DFT results

When antipolar orthorhombic Pbca Hf0.5Zr0.5O2 with cation fractions of 6.25% lanthanum and 6.25% tantalum (epitaxial constraint: polar phase (001), biaxial strain 0%, orientation of lowest energy for this phase, 1 SQS, Hf14Zr14La2Ta2O64) is calculated with r2SCAN+rVV10, the average Bader charge of La is 2.15 e, the average Bader charge of Hf is 2.73 e, the average Bader charge of Zr is 2.69 e, the average Bader charge of Ta is 3.04 e and the average Bader charge of O is -1.35 e.

We ran r2SCAN+rVV10 on La-substituted polar orthorhombic HfO2 with La on 6.25% of cation sites and 1.56% of the O sites vacant to compensate it (epitaxial constraint: polar phase (001), biaxial strain -1%, orientation of lowest energy for this phase, 1 SQS, Hf30La2O63) and found that its average Bader charge of La is 2.13 e, its average Bader charge of Hf is 2.72 e and its average Bader charge of O is -1.36 e.

We ran r2SCAN+rVV10 on m-phase ZrO2 (P21/c) containing lanthanum at 12.5% and tungsten at 6.25% of all cations (zero pressure, one Zr26La4W2O64 SQS) (remark: the monoclinic phase is strongly distorted) and found that its average Bader charge of La is 2.16 e, its average Bader charge of Zr is 2.68 e, its average Bader charge of W is 3.16 e and its average Bader charge of O is -1.32 e.